Computed values

HSE06 predicts that rhombohedral HfZnN2 (R-3m, rhombohedral) has a calculated energy band gap of 2.2 eV.
r2SCAN predicts that the (001) surface of Sc2ZnN (Cmcm) (6.6 Å film) has a density of states within about 0.2 eV of the Fermi energy of 0.823 states/eV per atom.